{"formula": "tetragonal ordered Cs1.75K0.25PdI6", "sg": "I-42m, no. 121", "case": "treated as non-magnetic", "xc": "HSEsol", "calculated band gap [eV]": 1.38}
{"formula": "Dy3SnSe2", "sg": "Immm", "xc": "r2SCAN+rVV10", "mass per unit volume [g/cm^3]": 8.30, "formation energy ΔE_cp relative to the most competing phases [meV per atom]": 0, "total density of states (TDOS) at E_F [per eV per atom]": 0.29}
{"formula": "hexagonal Ta6Ga5", "sg": "P63/mmc, no. 194", "case": "(10-11)-oriented surface", "xc": "the study of adsorption in BEEF-vdW (on RPBE's structures)", "standard deviation of the hydrogen adsorption energy over the BEEF-vdW ensemble [eV]": 0.07}
{"formula": "orthorhombic SrYCuTe3", "sg": "Cmcm, no. 63", "case": "(001)-oriented surface", "xc": "r2SCAN+rVV10", "specific surface energy [J/m²]": 0.58}
{"formula": "orthorhombic La3Cu2Si3", "sg": "Cmcm, no. 63", "case": "(010)-oriented surface", "xc": "r²SCAN", "work function [eV]": 2.87}
{"formula": "tetragonal La3Mg2", "sg": "I4/mmm, no. 139", "case": "(110)-oriented surface", "xc": "r2SCAN+rVV10", "work function [eV]": 3.30}
{"formula": "cubic MgAg2In", "sg": "Fm-3m, no. 225", "case": "(110)-oriented surface", "xc": "BEEF-vdW, on RPBE's structures", "BEEF-vdW adsorption energy of COOH [eV]": -0.51, "E_ads(COOH) − E_ads(HCOO) (BEEF-vdW) [eV]": 1.71, "BEEF-vdW adsorption energy of HCOO [eV]": -2.22}
{"formula": "trigonal Gd2HfN3", "sg": "P-3m1, no. 164", "xc": "r²SCAN", "particle elongation (Gibbs–Wulff construction)": 1.02, "equilibrium morphology flatness": 1, "dominant facet family's share of the equilibrium crystal shape (ECS) area [%]": 99, "⟨γ⟩_Wulff [J/m²]": 1.22, "formation energy ΔE_f for a 5 nm crystallite [eV per atom]": -1.698, "Wulff crystal sphericity": 0.81}
{"formula": "tetragonal ScMnPt6", "sg": "P4/mmm, no. 123", "xc": "r²SCAN", "ΔH_f [eV per atom]": -0.81}
{"formula": "monoclinic CaV2O6", "sg": "C2/m, no. 12", "xc": "DD-r2SCANH", "calculated band gap [eV]": 5.70}
{"formula": "orthorhombic TbPdGe", "sg": "Pnma, no. 62", "xc": "r²SCAN", "mass per unit volume [g/cm^3]": 9.58, "formation energy ΔE_cp relative to the most competing phases [meV per atom]": 21, "total density of states (TDOS) at E_F [per eV per atom]": 0.47}
{"formula": "Mg2Pt2Ga", "sg": "Immm", "case": "(103) surface", "xc": "r²SCAN", "work function [eV]": 4.11}